Computed values

According to RPBE, Ag3Cu9Sn4 in Pm (+3% uniaxial strain along [001]) has a volume of 17 A^3/atom.
According to r2SCAN, Bi₂RuFeO₆ in R3 (+6.75% shear deformation between [11̄00] and [0001]) has an electronic density of states near the Fermi level (within about 0.2 eV) of 0.578 states/eV per atom, an electron spin polarization in an energy window around E_F of 6.73 % and a maximum local spin moment of 3.906 μB.
At the PBE level, CdIn2O4 in Fd-3m (on the lattice of CdGa2O4) (remark: doubtful) shows a hole conductivity effective mass (directional harmonic mean) of 1.497 m₀.
According to PET-OMAD-S (machine-learned potential), W₄AlC₃ in P6₃/mmc has a Voigt–Reuss–Hill shear modulus of 99.64 GPa, an E_Hill of 262.9 GPa, a second-order elastic constant C11 of 356.4 GPa, a second-order elastic constant C12 of 151.8 GPa, a second-order elastic constant C13 of 205.0 GPa and a second-order elastic constant C33 of 351.9 GPa.
At the PBE level, Ge3SSe2 in I4/mmm (remark: without LO-TO splitting) shows a highest-frequency Γ mode without LO–TO splitting of 168 cm-1.
At the r2SCAN+D3(BJ) level, zinc diiodide in P4₂/nmc shows a second-order elastic constant C33 of 17.08 GPa, a second-order elastic constant C44 of 8.07 GPa and a polycrystalline Poisson's ratio ν (Hill average) of 0.267.
According to CHGNet 0.3.0 (machine-learned potential), a sheet of GeS (on the lattice of GeSe) (remark: without LO-TO splitting) has a highest-frequency Γ mode without LO–TO splitting of 210 cm-1.
According to PBEsol, Ni₃AgIn₆ in P3m1 (-1.2% isotropic strain within the (112̄0) plane) (remark: doubtful) has an E(ε) − E(0) of 3.213 meV per atom.
According to PET-MAD-S 1.6 (machine-learned potential), SnBi₂S₂Te₂ in I4̄m2 has a volume of 30 A^3/atom.
At the HSEsol level, lithium orthoantimonate in Pmn2₁ shows a theoretical VBM–CBM gap of 4.4 eV.
At the PBE+D3(BJ) level, In₃GaTe₂S₂ in P3m1 (-0.75% isotropic strain within the (0001) plane) shows a volume of 29 A^3/atom.
At the LDA level, MgO2 in Pa-3 (+0.5% biaxial strain in the (110) plane) shows an E(ε) − E(0) of 0.299 meV per atom and an avg. in-plane stress (+ = tension) of 1.513 GPa.
At the HSE06 level, CsCuCl₂ in Cmcm shows a theoretical smallest valence-to-conduction band gap at the same k-point of 3.617 eV.
According to optB88-vdW, Cd₃SSe₂ in I4̄m2 (remark: without LO-TO splitting) has a highest-frequency Γ mode without LO–TO splitting of 255 cm-1.
At the PBE+D3(BJ) level, SbTaCl₈ in P2 shows a hole conductivity effective mass (directional harmonic mean) of 1.801 m₀.
According to r2SCAN, Pb₆Se₅Te in P3m1 (remark: without LO-TO splitting) has a highest-frequency Γ mode without LO–TO splitting of 149 cm-1.